We ran PET-MAD-S 1.6 (machine-learned potential) on Mg6S3Se2Te (P3m1) and found that its volume is 25.5 A^3/atom.
We ran r²SCAN+rVV10 on CdHgS2 (P3m1) and found that its volume is 25.3 A^3/atom.
When TiNbSiGe (Pmm2) is calculated with PBE, the volume is 16.1 A^3/atom.
When TiTaC2 (P4/mmm) is calculated with PBEsol, the enthalpy of formation is -0.86 eV per atom.
When ZrTi2N3 (I4/mmm) (-4.5% axial strain in the [100] direction) is calculated with PBE, the volume is 10.3 A^3/atom.
When CrCS (Pmn2_1) (-1.5% axial strain in the [001] direction) is calculated with PET-MAD-S 1.6 (machine-learned potential), the volume is 11.0 A^3/atom.
When MoSi4C5 (P3m1) (+1.5% axial strain in the [0001] direction) is calculated with GFN1-xTB (tight binding), the density of states N(E) averaged over approximately EF ± 0.2 eV is 0.294 states/eV per atom, the total energy per atom referenced to zero strain is 2.877 meV/atom and the applied uniaxial stress (σ > 0 for tension) is 4.357 GPa.
We ran r2SCAN on Ca4CI4 (I4/mmm) and found that its cell length a is 5.422 Å, its c is 18.26 Å, its volumetric mass density is 4.205 g/cm^3 and its ⟨dNN⟩ is 2.945 Å.
When La2Si3N4O3 (P-42_1m) is calculated with AM05, the me* is 1.09 m₀.
When InS (Fm-3m) (on the lattice of InSe) is calculated with PBEsol+SOC, the density of states N(E) averaged over approximately EF ± 0.2 eV is 0.542 states/eV per atom.
When Fe5B2Si (I4/mcm) ((001) in-plane biaxial strain of -0.8%) is calculated with PBE, the volume is 9.7 A^3/atom.
We ran PBE on HfNbO4 (P-4m2) (-2.4% axial strain in the [110] direction) and found that its average Poisson strain is 0.728 %.
When ordered Ga0.2Al0.8P (Imm2) (at 1.5 GPa) is calculated with PBEsol, the ε(0) is 10.8.
We ran vdW-DF2 on ordered MoS1.25Se0.75 (Cm) and found that its volume is 21.6 A^3/atom.
When a two-dimensional structure of ordered GeTe0.5Se0.5 (uniaxial Δa/a0 = +2% at fixed transverse dimensions, with a the shortest lattice vector) is calculated with HSE06@PBE (remark: doubtful: the k-points may have missed a band edge, or a crossing of bands), the EA is 3.44 eV.
When Mg3Zn3W2N8 (Pm) is calculated with PBE, the mh* (harmonic average over directions) is 1.389 m₀.
When PbHfO2S (P4/mmm) is calculated with HSE06, the computed band gap is 2.12 eV.
We ran SCAN on V6GaSn (Pm-3) (ferromagnetic order) and found that its computed band gap is 0.00 eV.
We ran PBEsol on chalcopyrite BeSnAs2 and found that its wavenumber of the lowest-lying optical phonon at the Brillouin zone centre (negative if imaginary) is 75.47 cm^-1.
When NaMoO2 (R-3m) is calculated with PBEsol, the density of states N(E) averaged over approximately EF ± 0.2 eV is 0.270 states/eV per atom and the average electron speed at the Fermi level is 6.460 10⁵ m/s.
We ran PET-OMat-S+D3(BJ) (machine-learned potential) on SiS2 (I-42d) (at the lattice parameters of GeS2) (remark: doubtful: it relaxed to a cell whose proportions differ from the given one's by over 8%) and found that its wavenumber of the lowest-lying optical phonon at the Brillouin zone centre (negative if imaginary) is 114.7 cm^-1.
When AlBN2 (P-6m2) (at 4 GPa) is calculated with GW (G0W0@LDA), the computed lowest direct band-gap energy E_dir is 3.478 eV.
We ran rSCAN on ordered In0.5Ga0.5Sb (Cm) (Cm configuration, 54% heteroatomic pairs) (remark: doubtful: it includes the strain energy of another functional's geometry) and found that its total energy with respect to the Cm configuration with 58% unlike-atom pairs is 6.238 meV/atom.
When cubic RbGeBr3 (Pm-3m) is calculated with PET-OMat-S (machine-learned potential), the enthalpy of formation is -1.20 eV per atom.